- In₃AgP₂Se₂ (P4̄m2): r2SCAN+rVV10 atomic volume 26.5 A^3/atom
- Zn₂GeS₄ (I4̄2m): B3LYP calculated lowest direct bandgap 3.58 eV, calculated E_gap with SO coupling 3.57 eV, mass per unit volume 3.46 g/cm³, decomposition energy (negative if stable) 21 meV per atom
- CuK₂As (Cmcm): hybrid DFT (HSE06) calculated energy band gap 1.88 eV
- V₂SiO₅ (P1̄), temperature: 300: DFT (r2SCAN) (remark: without scattering by spins) largest eigenvalue of κ_lat (r2SCAN, phonon BTE, T = 300 K) 14.63 W/m·K, isotopically pure average lattice thermal conductivity at 300 K (r2SCAN, BTE) 13.32 W/m·K, κph,a (300 K, r2SCAN BTE) 12.32 W/m·K, component of the lattice thermal conductivity tensor along b at 300 K (DFT-r2SCAN, BTE) 14.36 W/m·K, c-axis κ_lat at 300 K from first-principles Boltzmann transport (r²SCAN) 13.40 W/m·K
- NaNbO₈P₂ (P2₁/c): DFT (r2SCAN) bulk modulus 44 GPa
- B2 CuSc (Pm3̄m): r2SCAN+rVV10, for the best-conducting or the mean polarisation (remark: above a zero of ε1 at 2.38 eV that is too damped to count) ħω_p of the lowest plasmon (most conductive polarisation or polarisation average) 13.07 eV
- HfBa₄O₆ (R3̄c): DFT (r2SCAN) atomic volume 18.3 A^3/atom
- Sr2Ag5ScS6 (C2/m): DFT (r2SCAN) net spin moment 0.00 μB/atom
- Ga₄Ag₄Sr₃(411) slab (Immm): DFT (r2SCAN) surface energy σ 0.66 J/m²
- TaSr₂KO₅ (Immm): DFT (r2SCAN) E_form -2.99 eV atom⁻¹
- Ga₃RuCa₂ (P6₃/mmc): DFT (r2SCAN) E_form -0.52 eV atom⁻¹
- KRbSbF₅ (Cmcm): hybrid DFT (HSE06) atomic volume 19.6 A^3/atom